First-principles data

Y2TiAlC in P4/mmm by PET-OMAD-S (machine-learned potential) → elastic Debye temperature 480.5 K
In3VNb2Hf6 in Cmmm by r2SCAN (remark: doubtful) → elastic Debye temperature 255.1 K
Ga2PdLaSi in Imm2 by PBEsol → elastic Debye temperature 320.0 K
TiZrHfBa3O9 in P3m1 by MACE-MPA-0 (machine-learned potential) → elastic Debye temperature 501.6 K
La2NiGa in R3m by PBEsol → elastic Debye temperature 216.1 K
Hf2MoN3 in Immm by PBEsol → elastic Debye temperature 456.4 K
ZnPdLa2O6 in R-3 by PBEsol → elastic Debye temperature 380.2 K
Nb3Ge5As in C2 by PBEsol → elastic Debye temperature 484.6 K
NbRh2Zn in I4/mmm by HSE06 → elastic Debye temperature 402.6 K
InGa4N5 in I-4m2 by PBEsol → elastic Debye temperature 544.3 K
Ga2Ni2RuCuMo2 in C222 by r2SCAN → elastic Debye temperature 323.6 K
AgBa2LiSb2 in P-6m2 by PBEsol → elastic Debye temperature 230.6 K